Computed values

With r²SCAN, we obtain for the (11-20) surface of wurtzite MgSe in P63mc a surface energy of 0.51 J/m².
With r2SCAN+rVV10, we obtain for the K3TiMn2Sb3Te(010) surface in Cm, #8 a surface energy of 0.51 J/m².
With r²SCAN, we obtain for the Mn2FeIr(10-10) surface in P3_121, #152 a surface energy of 2.24 J/m².
Calculations on the Ni3Te4(101) surface in C2/m, #12 (no spin) with r2SCAN+rVV10 yield a surface energy of 0.41 J/m².
Calculations on the (31-1) surface of BiPO4 in C2/c with r²SCAN (remark: perhaps lowered by a distortion) yield a surface energy of 0.21 J/m².
Calculations on the (110) surface of Na4Li2Cu4SiTe7 in C2221 with r²SCAN yield a surface energy of 0.28 J/m².
With r²SCAN, we obtain for the defect chalcopyrite ZnAl2Se4(101) surface a surface energy of 0.63 J/m².
Calculations on the Sc4Sn7Sb4S24(001) surface in C2/m, #12 with r2SCAN+rVV10 yield a surface energy of 0.13 J/m².
With r²SCAN, we obtain for the PtGa(100) surface in P2_13, #198 a surface energy of 1.15 J/m².
With r²SCAN, we obtain for the VCrAl(01-12) surface in P3m1, #156 a surface energy of 1.98 J/m².
With r²SCAN, we obtain for the LiCo2Si(100) surface in Fm-3m, #225 (no spin) a surface energy of 2.58 J/m².
With r²SCAN, we obtain for the NaBaOsReO6(100) surface in F-43m, #216 a surface energy of 1.08 J/m².